Calculated properties

| crystal | space group | system | theory | result |
|---|---|---|---|---|
| rhombohedral NiLaO3 | - | Ge(Ni) center, sublattice concentration 1/8 | PBEsol+DMFT | largest local d moment surviving at long times in the paramagnet 1.518 μ_B; largest unscreened (instantaneous) d-shell local moment 1.690 μ_B |
| gallium niobate | P2/c, no. 13 | (001) facet, 7.4 Å slab | DFT-r2SCAN | surface energy 1.48 J/m2 |